First-principles data

α-Al2O3(0001) chlorinated to 5.1 terminal Cl and 5.1 bridging OH per nm², Si atom (in C4H13N2Si; bonded to H and 2 N, and to O of the surface) of the adsorbed product of the step O-H* + SiH(NMe2)3 → O-SiH(NMe2)2* + HNMe2, at a coverage of 0.73/nm² / r2SCAN on r2SCAN+rVV10 geometries (remark: the product may have lower forms) / Bader charge of Si (ground state): 2.97 e / Bader charge of Si (with the core hole, counting its charge): 2.69 e / adsorbate's gain of Bader electrons with the core hole (which overstates the charge transfer): 0.30
ZrSiO4 in I41/amd, No. 141, complex of the H interstitial and a F atom occupying an O lattice site, charge 0, C1 symmetry, local vibrational mode: the highest of 4, mainly a stretch of Si-H / r2SCAN / harmonic wavenumber: 2345 cm-1 / harmonic wavenumber (D in place of the defect's H): 1686 cm-1 / harmonic wavenumber (³⁰Si in place of ²⁸Si at a Si 1.46 Å from the defect's H): 2343 cm-1
Ru diffusion along the Σ5 (001) twist grain boundary in fcc Ir / RPBE (remark: the same calculation in r2SCAN missed its lab check) / energy of the substitutional Ru above the most stable state of Ru there: 0.00 eV / energy of the pair of substitutional Ru and a vacancy on Ir sites above the most stable state of Ru there: 1.10 eV / energy of the Ru interstitial or interstitialcy above the most stable state of Ru there: 2.39 eV
polar orthorhombic (Pca21) ZrO2 with Er on 6.25% of the cation sites and compensating vacancies on 1.56% of the O sites, (001) film at 0% biaxial strain, one quasi-random Zr30Er2O63 cell, uniform polarization reversal through the tetragonal structure / r2SCAN+rVV10 (remark: not checked against measurements) / switching barrier: 31.6 meV per formula unit / energy of the reversed state relative to the start, with the dopants left in place: 12.6 meV per formula unit / spontaneous polarization (half the charge switched along c): 48.3 μC/cm²
H/Co(0001) with 9.5 H atoms nm⁻² adsorbed on the originally clean surface, A = 0.63 nm² per surface cell / r2SCAN+rVV10 (remark: from a provisional projection) / mean H-Co ICOHP (added H bonded to 3 Co, in an fcc hollow): -1.43 eV / mean H-Co bond order ICOBI (added H bonded to 3 Co, in an fcc hollow): 0.20
the first transition state in the aqueous cleavage of the Si-Si bond of Si(OH)3-SiH(SiH3)2 (a cluster model of silicon) by HF2⁻, 3 further explicit waters, etchant at 1 mol/L, associative path; at this point: Si-F forms / B3LYP-D4/C-PCM / Si-Si distance (bond to the leaving group): 2.330 Å / magnitude of the imaginary frequency: 132 cm-1 / Si-F distance (forming bond): 2.353 Å / angle between the forming bond and the bond to the leaving group: 80 degrees
beta-Si3N4 in P63/m, No. 176, S atom occupying a N lattice site, site: N, Wyckoff 2c (3-fold axis), charge state: -1 / HSE06 (remark: its small supercell probably lowers the symmetry) / on-site force constant of S (softest direction): 8.3 eV/Å² / on-site force constant of S (intermediate direction): 22.7 eV/Å² / on-site force constant of S (stiffest direction): 28.8 eV/Å²
diamond cubic Si in Fd-3m, No. 227, complex of the Ni interstitial and Zn on a lattice site, charge 0, spin 1, about C3v symmetry, nucleus: Si with 4 Si at 2.34 to 2.36 Å, 4.92 Å from the atom with the most spin, mean of 3 alike / r2SCAN on HSE06 geometries (remark: the ground state is unsure; the isotropic part lacks core polarization) / isotropic ²⁹Si hyperfine coupling a: -9.17 MHz / axial ²⁹Si hyperfine coupling b (A∥ = a + 2b): -1.95 MHz
bixbyite In2O3 in Ia-3, Ge on In's site next to Mg on In's site, charge +1, spin 1/2, on the In site with 6 O at a mean 2.18 Å and the In site with 6 O at a mean 2.19 Å, about C1 symmetry, nucleus: In with 6 O at 2.11 to 2.29 Å, 2.29 Å from the atom with the most spin / DD-PBE0 on HSE06 geometries (remark: a lower, rearranged state exists) / quadrupole coupling eQVzz/h of ¹¹⁵In: 180 MHz / net spin on the atom (in its Voronoi cell): -0.005 electrons
Cu in Fm-3m, No. 225, Os solute / optB86b-vdW on r2SCAN geometries (remark: the same calculation in r2SCAN missed its lab check on differences between solutes) / equilibrium activation energy of diffusion by vacancies, from its most stable site: 2.57 eV
β-Ga2O3 (C2/m) with substitutional P_Ga at a concentration of 1.6×10²¹ cm⁻³ (4.17% of Ga sites), ordered array of neutral impurities, 4 nearest-neighbor O, pure host's r2SCAN lattice, local symmetry Cs, spin-orbit coupling neglected / TASK on r2SCAN geometries (remark: not checked against measurements) / calculated band gap of the undoped host: 4.058 eV
non-crystalline GeSe2, reaction Ge-Se + HBr → Ge-Br + H-Se of one molecule with one Ge-Se bond, for cleavage of one 2.39 Å bond selected for a low transition-state energy, where the attacked Ge has 4 Se neighbors and the departing Se has 2 Ge neighbors, with an Ge–Se–Ge angle of 103° / r2SCAN+rVV10 (remark: this method missed its lab check on reaction energies; a learned potential made the glass; counted from a lower form of the glass) / reaction energy (from the free gas and the empty glass, negative if favourable): -0.05 eV
cuprite (Cu2O), complex of the H interstitial and a Zn atom occupying a Cu lattice site, charge 0, C1 but nearly Cs symmetry, local vibrational mode: the 2nd highest of 3 / HSE06 at r2SCAN's lattice (remark: the structure may be metastable in r2SCAN) / harmonic wavenumber: 853 cm-1
hydroxylated anatase TiO2(001), with 4.7 terminal OH per nm², reaction O-H* + SiH2(NEt2)2 → O-SiH2(NEt2)* + HNEt2 (first ligand exchange), 1.28 nm² cell / RPBE//r2SCAN+rVV10 (remark: r2SCAN+rVV10 missed its lab check on barriers; a barrierless path may exist; a higher saddle may lie on the way; the saddle covers only a later part of the step; the saddle covers only part of the step) / reverse barrier (from the adsorbed products): 0.21 eV
wurtzite ZnO in P63mc, Mn on Zn's site, charge +1, 4 unpaired electrons, no free-carrier scattering, 1e20 defects/cm³ / HSE06 (partly with r2SCAN force constants) + T-matrix and Boltzmann transport (remark: the same calculation in r2SCAN missed its lab check on dopants that give free carriers; leaves out scattering by the defect's spin or reorientation; from a small supercell, whose images affect the defect strongly) / mean phonon-defect scattering rate from the mass change alone (1.5 THz): 0.021 ns⁻¹ / mean phonon-defect scattering rate from the mass change alone (2 THz): 0.073 ns⁻¹ / mean phonon-defect scattering rate from the mass change alone (3 THz): 0.89 ns⁻¹ / mean phonon-defect scattering rate from the mass change alone (4 THz): 2.1 ns⁻¹
additional C atom in a-Ti35Si22N43, one cell, most stable site, distances to neighboring Si atoms 1.85, 1.85, 1.86 and 1.88 Å, without ZPE correction / r2SCAN (remark: not checked against measurements; a most stable site has a host atom moved to another place, and a lower one may have been missed; a learned potential made the glass) / solution energy at the most stable site (per atom, from diamond): -0.15 eV
one extra Tl atom in porous carbon-doped silicon oxide (SiCOH) with two methyl groups for each three Si, ground-state site in each structural model, averaged over models / DD-PBE0 on r2SCAN geometries (remark: not checked against measurements; the glass is a bond-switching model) / transition level above valence band (+2/+1): 1.69 eV / transition level above valence band (+1/0): 7.09 eV
Rh in Fm-3m, No. 225, cobalt impurity atom on the (111) facet, vicinal (332) face without reconstruction, 12.3 Å terraces separated by close-packed B ledges (triangular microfacets), one Co solute per 8.0 Å of ledge, replacing an outermost-layer Rh atom at the centre of the terrace / RPBE on rescaled PBEsol geometries / magnetic moment of Co: 1.9 μB
α-cristobalite SiO2(101) surface with 4.9 single silanol groups per nm², loss peak (mostly the O-H stretch of hydrogen-bonded OH bonded to Hf and Si) in the infrared difference spectrum (after less before, reacting groups only, field normal to the surface, 20 cm-1 line width) of the step O-HfI3* + H2S → O-HfI2(SH)* + HI (earlier: HfI4 binds at O-H and loses I as HI), A_cell = 1.6 nm² / r2SCAN+rVV10 (remark: not checked against measurements; the product may have lower forms) / infrared intensity lost (per cell, as that of one line of the same height): 2.0 km/mol
zinc-blende GaP, P-on-Ga antisite, charge +1, Td symmetry, atom: the defect's P, with 4 P as neighbours / r2SCAN (remark: the cell may be too small) / on-site force constant (stiffest axis, with all other atoms held): 9.36 eV/Å² / on-site force constant (middle axis, with all other atoms held): 9.28 eV/Å² / on-site force constant (softest axis, with all other atoms held): 9.14 eV/Å²
W self-diffusion along the coincidence interface of W(001) with TiN(001), surface cell ratio 8:9, misorientation 45°, ε1 = -0.2% and ε2 = -0.2% in TiN / PBEsol (remark: the same calculation in r2SCAN missed its lab check; an idealized interface) / formation energy of the W vacancy: 0.63 eV / formation energy of the W self-interstitial: 0.69 eV
a 3-atom Fe cluster on hydroxylated monoclinic HfO2(-111), with 2.3 terminal OH and 2.3 bridging OH per nm², unreacted with the surface / PBEsol (remark: the same calculation in r2SCAN+rVV10 missed its lab check; may include a change of the surface itself; rests on an intact structure that is metastable against reacting with the surface) / energy of the heaped or upright form less the flat-lying form: 0.68 eV
amorphous Ga2O3, O atom (neighbours Ga at 1.83 Å (which has 4 O), Ga at 1.94 Å (5 O), Ga at 2.09 Å (5 O); 1.63 Å from the defect) at an O vacancy (charge +2; the missing O was bonded to 3 Ga; nearest metals Ga at 1.9 Å, Ga at 1.9 Å, Ga at 2.0 Å, Ga at 3.1 Å and Ga at 3.2 Å), 1 eV broadening, energy scale calibrated to ZnO's measured peak / r2SCAN with a full core hole (remark: such values missed their lab check; a learned potential made the glass) / onset of the O K-edge absorption (where the cross-section reaches 0.25 Mb): 532.97 eV / centroid of the O K-edge absorption (over 528 to 548 eV): 538.62 eV / peak energy of the O K-edge absorption (1st of 2 peaks): 534.6 eV / peak energy of the O K-edge absorption (2nd of 2 peaks): 537.2 eV
gas-phase ligand-exchange reaction SiHCl2CH3 + Al(CH3)3 → SiCl2(CH3)2 + AlH(CH3)2 / ωB97M-V//ωB97X-D3(BJ) (remark: not checked against measurements) / reaction enthalpy at 298 K: -15.0 kJ/mol / Gibbs energy of reaction at 100 °C and 1 bar: -12.9 kJ/mol / Gibbs energy of reaction at 200 °C and 1 bar: -12.7 kJ/mol / Gibbs energy of reaction at 300 °C and 1 bar: -12.7 kJ/mol / Gibbs energy of reaction at 400 °C and 1 bar: -12.7 kJ/mol
amorphous In-Ga-Zn-O (In:Ga:Zn = 2:1:2), In atom (with a share of the trapped electrons; neighbours O at 2.11, 2.18 and 2.25 Å; nearest metal In at 2.89 Å; 4.06 Å from the defect) at interstitial H (charge -1; as a hydroxyl; nearest metals Zn at 2.4 Å, In at 2.5 Å, Zn at 2.7 Å, In at 2.9 Å and In at 3.0 Å) / LAK on r2SCAN geometries (remark: such values missed their lab check, which had only other elements; a learned potential made the glass; it may ionize in a larger cell; metals trap two of the electrons, and in HSE06 such forms are almost never as stable as charge +1) / quadrupole coupling C_Q of ¹¹⁵In: -331 MHz / field-gradient asymmetry η: 0.71
wurtzite AlN, complex of interstitial N and a B atom occupying an Al lattice site, charge 0, spin 1/2, about Cs symmetry, nucleus: N with 1 N at 1.36 Å, 1 B at 1.51 Å and 3 Al at 2.07 to 2.29 Å, part of the defect and with the most spin / r2SCAN on HSE06 geometries (remark: in a test radical the isotropic part was over 25% off the all-electron value) / isotropic ¹⁴N hyperfine coupling a: 40.3 MHz / axial ¹⁴N hyperfine coupling b (A∥ = a + 2b): 31.7 MHz
4H-SiC(0001):OH (all top Si atoms singly terminated), C atom (bonded to 3 H and N; one of 8 alike) of intact adsorbed Zr(NMe2)4, at a coverage of 1.02/nm² / HSE06 ΔSCF on r2SCAN+rVV10 geometries (remark: not checked against measurements; an idealized termination; at best metastable, as a reacted form is lower) / core-level C 1s binding-energy shift (relative to C bonded to 3 H and N in gaseous Zr(NMe2)4, a mean over 8 such atoms): -0.61 eV
non-crystalline ZnSnO3, reaction Zn-O + H2O → Zn-OH + H-O of one molecule with one Zn-O bond, single 2.01 Å bond chosen for low ETS, 4 O around the attacked Zn, 2 Sn and 1 Zn around the leaving O, whose other bonds make 98° and 132° with this one / transition-state theory on r2SCAN+rVV10 (remark: not checked against measurements; a learned potential made the glass; other bonds change too; the search is unsure in glasses with a metal; no tunnelling or back reaction) / log10 of the rate constant in s⁻¹ (once the molecule is beside the bond, 400 °C): 9.9 / log10 of the rate constant in s⁻¹ (once the molecule is beside the bond, 900 °C): 11.6
ZrO2(-111) (monoclinic, hydroxylated, bridging OH at 4.5 nm⁻²), Cl atom (in Cl3Ti; bonded to Ti, and to Zr of the surface; Cl-Ti 2.36 Å, Cl-surface Zr 2.72 Å) of the adsorbed product of the step O-H* + TiCl4 → O-TiCl3* + HCl, at a coverage of 0.75/nm² / PBEsol ΔSCF on r2SCAN+rVV10 geometries (remark: its lab check passed, but had no case like this; the product may have lower forms) / core-level Cl 2p3/2 binding energy (from the vacuum level of the adsorbate-free surface, calibrated to one measured line): 203.91 eV
amorphous In-Ga-Zn-O (In:Ga:Zn = 3:2:1), Ga atom (bonded to 4 O; 2.35 Å from the defect) at interstitial H (charge -1; as a hydroxyl; nearest metals Ga at 2.3 Å, Zn at 2.6 Å, In at 2.7 Å, Ga at 2.7 Å and Ga at 3.0 Å) / HSE06 on r2SCAN geometries (remark: such values missed their lab check; a learned potential made the glass; it may ionize in a larger cell; metals trap two of the electrons, and in HSE06 such forms are almost never as stable as charge +1) / quadrupole coupling C_Q of ⁷¹Ga: -16.9 MHz
gaseous IrH, name: iridium monohydride / binary-encounter-Bethe (BEB) theory on G0W0 levels//ωB97X-D3(BJ) (remark: not checked against measurements) / peak total electron-impact ionization cross section: 8.66 Å² / electron energy at the peak of the ionization cross section: 63 eV
SnF4(001), ligand transfer F* + Hacac → acac* + HF, which hands acac to a top Sn atom (originally bonded to 6 F), 1.65 nm² cell / ωB97M-V//r2SCAN+rVV10 (remark: not checked against measurements) / adsorption energy before reaction (negative if bound): -1.53 eV / reaction energy (from the separated reactants to the separated products): -0.68 eV